compound, symmetry, functional, elastic constant C44 [GPa], Poisson's ratio (Hill average), longitudinal speed of sound in a polycrystal [km/s], transverse speed of sound in a polycrystal [km/s], elastic Debye temperature [K]
Y4SeTe2, "R-3m, no. 166", MACE-MPA-0 (machine-learned potential), 41.27, 0.267, 4.055, 2.288, 246.7